Computed values

Q: What does SevenNet-l3i5 (machine-learned potential) give for La₃Zn₂Al (P4/mmm, no. 123)?
A: The elastic stiffness c44 is 30.17 GPa, the Poisson's ratio νH in the Hill approximation is 0.347, the longitudinal sound speed in the polycrystalline material is 3.402 km s⁻¹, the transverse sound velocity vt of the polycrystalline aggregate is 1.646 km s⁻¹ and the θD from the mean sound velocity is 183.9 K.

Q: What does r²SCAN give for Mg₄ZnS₃Se₂ (R3m, no. 160) (-1% (0001) biaxial strain)?
A: The frequency of the lowest Γ-point optical mode (negative values denote imaginary frequencies) is 36.50 1/cm, the ⟨ε∞⟩ is 4.321, the zero-frequency electronic refractive index (directional average) is 2.079 and the linear birefringence (e-ray index minus o-ray index) is -0.034.